In4Au8Bi3Sb [Fmm2]
functional: r²SCAN
average nearest-neighbor distance around Sb (CN = 6): 2.846 Å

GeSbTe3 [P21/m]
functional: r²SCAN+rVV10
average nearest-neighbor distance around Sb (CN = 6): 3.037 Å

Bi2In2GaSbSe9 [Cm]
functional: HSE06+D3
average nearest-neighbor distance around Sb (CN = 6): 2.893 Å
average nearest-neighbor distance around Ga (CN = 6): 2.727 Å

Sn3Bi6SbAs2 [C2/m]
functional: r²SCAN
average nearest-neighbor distance around Sb (CN = 6): 3.148 Å
average nearest-neighbor distance around As (CN = 6): 3.034 Å